{"formula": "cubic ruthenium (Ru)", "sg": "Fm-3m, no. 225", "case": "interstitial B at the coherent twin boundary on (111)", "xc": "r²SCAN", "net atomic charge of B from Bader analysis, lowest-energy site in the fault [e]": -0.10, "nearest-neighbor distance of B at the most stable fault site [Å]": 2.003, "Bader charge on B in the bulk-like region far from the fault [e]": -0.12, "B nearest-neighbour distance far from the fault plane [Å]": 2.045, "ΔV_rel at a site remote from the fault plane [Å3]": 8.2}
{"formula": "amorphous Al2O3 with 7.2 OH/nm²", "case": "reaction O-H* + MoO2Br2 → O-MoO2Br* + HBr, cell footprint 1.11 nm²", "xc": "rev-vdW-DF2//r2SCAN+rVV10", "remark": "r2SCAN+rVV10 missed its lab check on barriers; includes a surface proton's move; one patch of a glass that a learned potential made; other bonds change too; the slab has a lower form", "surface reaction barrier starting from the adsorbed state [eV]": 0.66}
{"formula": "amorphous InGaZnO4 of low density (5.53 g/cm³)", "case": "Ga atom (bonded to 4 O; 2.49 Å from the defect) at interstitial H (charge +1; as a hydroxyl; nearest metals Ga at 2.4 Å, Ga at 2.5 Å, In at 2.7 Å, Ga at 2.8 Å and In at 3.5 Å)", "xc": "r²SCAN", "remark": "not checked against measurements; a learned potential made the glass; without the cell's charged background, about 0.2 eV higher per unit of positive charge; with the core hole its sign may differ", "initial-state Ga 1s core-level binding energy shift relative to the Ga average in the defect-free film [eV]": 0.14, "initial-state chemical shift of the Ga 1s XPS binding energy from the same atom's defect-free value [eV]": 0.19}
{"formula": "a-Al2O3/a-InGaZnO4 interface with a nearby oxygen vacancy", "case": "site with 1 Ga, 2 In and 1 Zn neighbors in amorphous InGaZnO4, 2.5 Å away from interface 2", "xc": "HSE06", "remark": "one site in one model; a metastable level; a nearby site is lower; a lower state of another sort isn't counted; not converged with the cell's size; this method missed its lab check; includes rebonding", "ε_vert(+1→0) − E_VBM(a-InGaZnO4) [eV]": 2.96, "E_relax after vertical transition (+1 → 0) [eV]": 1.74, "ε_vert(0→+1) − E_VBM(a-InGaZnO4) [eV]": 0.62, "E_relax after vertical transition (0 → +1) [eV]": 0.60, "configuration-coordinate difference ΔQ between the +1 and 0 charge states [amu^½ Å]": 24.2}
{"formula": "gaseous SnHI", "case": "name: hydridoiodotin", "xc": "ωB97X-D3(BJ)", "Sn–H distance [Å]": 1.764, "Sn–I distance [Å]": 2.673, "H-Sn-I bond angle [°]": 93}
{"formula": "orthorhombic nickel monosilicide (NiSi)", "sg": "Pnma, no. 62", "case": "S trapped at a vacancy of Si, S with 6 Ni and 2 Si neighbors", "xc": "r²SCAN", "remark": "not checked against measurements", "binding energy of interstitial sulfur to the vacancy excluding ZPE (positive for attraction) [eV]": 4.16, "Eb of interstitial S to the vacancy (with ZPE, Eb > 0 for attraction) [eV]": 4.16}
{"formula": "non-crystalline In-Ga oxide of metal composition In:Ga = 2:1", "case": "Ga atom (bonded to 4 O; 3.76 Å from the defect) at interstitial H (charge +1; as a hydroxyl; nearest metals Ga at 2.4 Å, In at 2.7 Å, Ga at 2.8 Å, Ga at 3.0 Å and In at 3.2 Å)", "xc": "r²SCAN", "remark": "not checked against measurements; a learned potential made the glass; without the cell's charged background, about 0.2 eV higher per unit of positive charge; with the core hole its sign may differ", "initial-state Ga 1s core-level binding energy shift relative to the Ga average in the defect-free film [eV]": -0.09, "initial-state chemical shift of the Ga 1s XPS binding energy from the same atom's defect-free value [eV]": 0.03}
{"formula": "the gas-phase ion-pair formation e⁻ + RhH(CO)2 → Rh(CO)2⁺ + H⁻ + e⁻", "xc": "CCSD(T)//ωB97X-D3(BJ)", "remark": "not checked against measurements; a ground state's spin is unsure", "thermodynamic threshold energy at 0 K [eV]": 10.05}
{"formula": "amorphous-phase In2O3", "case": "O atom (of a hydroxyl; neighbours In at 2.27 Å (which has 4 O), In at 2.32 Å (5 O), In at 2.34 Å (5 O); H at 0.993 Å; 0.99 Å from the defect) at interstitial H (charge -1; as a hydroxyl; nearest metals In at 2.6 Å, In at 2.7 Å, In at 2.8 Å, In at 2.8 Å and In at 3.1 Å)", "xc": "r²SCAN", "remark": "such values missed their lab check; a learned potential made the glass; it may ionize in a larger cell; metals trap two of the electrons, and in HSE06 such forms are almost never as stable as charge +1; includes a lasting rearrangement of the glass", "oxygen-17 quadrupolar coupling C_Q [MHz]": -3.92, "EFG asymmetry parameter η": 0.56}
{"formula": "amorphous HfO2 with 6.7 OH per nm²", "case": "reaction O-H* + MoCl5 → O-MoCl4* + HCl at a full inhibitor layer of ethanol (bound by EtOH + OH* → C2H5O* + H2O; 5.9 per nm²), less one molecule per cell,, 1.19 nm² cell, gas at 10 Pa", "xc": "transition-state theory on optB88-vdW//r2SCAN+rVV10", "remark": "not checked against measurements; from a constrained structure, not a true saddle; its electronic state is in doubt; one patch of a glass that a learned potential made; with estimated vibrations", "Arrhenius activation energy of the reaction from the adsorbed state at 400 °C [eV]": 0.38, "log10 k_fwd (k_fwd in s⁻¹, adsorbed reactant) at 400 °C": 7.8}
{"formula": "Ba4Zr3O10 member of the Ruddlesden-Popper homologous series", "case": "stress-free, space group Cmce, the ideal Ruddlesden-Popper cell's axes a ≤ b, single domain at 0 K and fixed strain", "xc": "LDA", "remark": "not checked against measurements; its symmetry isn't settled; one mode may be slightly unstable", "b-axis large-signal dielectric constant κ for a ±1 MV/cm field swing": 47.8, "field-induced polarization along b at 1 MV/cm [μC/cm²]": 4.15, "b-axis energy storage density (ESD) at 1 MV/cm [J/cm³]": 2.06}
{"formula": "Be,O-codoped wurtzite Al0.75Sc0.25N with 8.33% of the cation sites occupied by Be and 8.33% of the anion sites by O", "case": "zero external stress, random alloy modelled by one Al32Sc12Be4N44O4 SQS, no domain walls", "xc": "r2SCAN+rVV10", "remark": "this method missed its lab check", "piezo coefficient d33 [pm/V]": 15.9, "piezo coefficient d31 [pm/V]": -5.6, "piezo coefficient d15 [pm/V]": -2.2, "effective d33,f of a film clamped by its substrate, along c [pm/V]": 10.14}
{"formula": "single Rh adatom at a B-type step on Rh(111) with Al in every other edge site", "xc": "transition-state theory on PBEsol", "remark": "the same calculation in r2SCAN+rVV10 missed its lab check on barriers; the adatom is metastable, as it's lower once it enters or rearranges the surface; the added element's arrangement is assumed", "intralayer hop rate per path on the terrace, 25 °C [s⁻¹]": 1.5e+09, "intralayer hop rate per path on the terrace, 100 °C [s⁻¹]": 6.3e+09, "intralayer hop rate per path on the terrace, 250 °C [s⁻¹]": 3.4e+10, "intralayer hop rate per path on the terrace, 400 °C [s⁻¹]": 8.6e+10}
{"formula": "wurtzite aluminum nitride", "case": "C interstitial, charge +3, spin 1/2, about C3v symmetry, nucleus: Al with 4 N at 1.86 to 2.01 Å, 2.45 Å from the atom with the most spin, mean of 3 alike", "xc": "r2SCAN on HSE06 geometries", "remark": "this charge is never the stable one; a lower, rearranged state exists; the isotropic part lacks core polarization", "isotropic hyperfine parameter a for ²⁷Al [MHz]": 22.4, "axial part b of the aluminum-27 hyperfine interaction (A∥ = A_iso + 2b) [MHz]": -0.65}
{"formula": "amorphous SiO2 with 4.1 OH per nm²", "case": "reaction O-[C3H9Si]* + Hf(NEtMe)4 → O-Hf(NEtMe)3* + [C3H9Si]NEtMe (Hf(NEtMe)4 = tetrakis(ethylmethylamido)hafnium) at a full inhibitor layer of (dimethylamino)trimethylsilane (bound by SiMe3(NMe2) + H* → SiC3H9* + C2H7N; 2.8 per nm²), 1.45 nm² cell, gas at 10 Pa", "xc": "transition-state theory on r2SCAN+rVV10", "remark": "not checked against measurements; a higher saddle may lie on the way; from a constrained structure, not a true saddle; one patch of a glass that a learned potential made; the slab has a lower form; with estimated vibrations", "log₁₀ of the net reaction rate per surface site (s⁻¹) at 150 °C, side reactions ignored": -31.6, "log₁₀ of the net reaction rate per surface site (s⁻¹) at 250 °C, side reactions ignored": -27.1, "log₁₀ of the net reaction rate per surface site (s⁻¹) at 350 °C, side reactions ignored": -24.0}
{"formula": "gas-phase oxidative addition Ir(C2H4)(acac) + NH3 → IrH(C2H4)(acac)(NH2)", "case": "acac: acetylacetonate", "xc": "transition-state theory with Eckart tunneling on ωB97M-V//ωB97X-D3(BJ)", "remark": "this method missed its lab check on rates; overstated, as the saddle lies below the reactants; may be far slower at low pressure; the pair may be trapped as a complex", "log10 k_HPL at 100 °C (k in cm³/molecule/s)": -9.3, "log10 k_HPL at 200 °C (k in cm³/molecule/s)": -9.3, "log10 k_HPL at 300 °C (k in cm³/molecule/s)": -9.5, "log10 k_HPL at 400 °C (k in cm³/molecule/s)": -9.9}